Simulation summary

* BiScO3 (Pnma): DFT-r2SCAN effective mass of electrons 0.55 m₀
* tetragonal AgAlSe₄Sn (No. 82): r2SCAN+rVV10 effective mass of electrons 0.22 m₀
* monoclinic BrLaO₃Ti (No. 12): DFT-r2SCAN effective mass of electrons 9.70 m₀
* monoclinic CsO₇P₂Ru (No. 5): DFT-r2SCAN effective mass of electrons 24.00 m₀
* hexagonal O₃OsRb (No. 194): DFT-r2SCAN effective mass of electrons 0.82 m₀
* LiBaBiCl6 (P312): r2SCAN+rVV10 effective mass of electrons 1.00 m₀
* trigonal Ba₃MnS₉U₂ (No. 164): r2SCAN+rVV10 effective mass of electrons 4.00 m₀
* bixbyite In2O3 (Ia-3): DFT-r2SCAN effective mass of electrons 0.21 m₀; vs measured: electron mass = 0.3 m_e (density-of-states)
* triclinic lithium yttrium molybdate (No. 2): DFT-r2SCAN effective mass of electrons 20.00 m₀
* tetragonal Bi₂OS₂ (No. 129): r2SCAN+rVV10 effective mass of electrons 0.25 m₀
* orthorhombic O₄SnZr (No. 65): DFT-r2SCAN effective mass of electrons 0.42 m₀
* triclinic C₁₂H₁₄N₂O₃S (No. 2): r2SCAN+rVV10 effective mass of electrons 4.30 m₀
* monoclinic rubidium dihydrogen phosphate (No. 14): DFT-r2SCAN effective mass of electrons 0.51 m₀
* tetragonal Fr₄O₅Rh (No. 79): DFT-r2SCAN effective mass of electrons 16.00 m₀
* rhombohedral K₂MnS₈Zr₃ (No. 160): r2SCAN+rVV10 effective mass of electrons 1.00 m₀
* orthorhombic NaTaO3 (Pnma): DFT-r2SCAN effective mass of electrons 0.55 m₀
* trigonal IrO₈S₂Tl (No. 147): DFT-r2SCAN effective mass of electrons 7.80 m₀
* monoclinic LaMnN₄Sr (No. 11): DFT-r2SCAN effective mass of electrons 1.70 m₀
* langasite-type Ga₅La₃O₁₄Zr: DFT-r2SCAN effective mass of electrons 0.48 m₀
* monoclinic C₁₂H₁₉N₃O₄ (No. 7): r2SCAN+rVV10 effective mass of electrons 14.00 m₀
* MgZn2Cl6 (Ibam): r2SCAN+rVV10 effective mass of electrons 0.47 m₀
* hexagonal B₃H₂₇N₅Y (No. 173): r2SCAN+rVV10 effective mass of electrons 6.70 m₀
* Ce4CmO10 (I4/mmm): DFT-r2SCAN effective mass of electrons 4.20 m₀
* monoclinic Cl₈InNaSr₂ (No. 10): r2SCAN+rVV10 effective mass of electrons 1.00 m₀